DFT results

intermetallic BaCu (space group Pm-3m) / r2SCAN+D4 (remark: doubtful: it includes the strain energy of another functional's geometry) / E_f 0.18 eV/atom
magnesium cadmium telluride MgCdTe2 (space group P3m1) / PET-OMAD-S (machine-learned potential) / E_f -0.60 eV/atom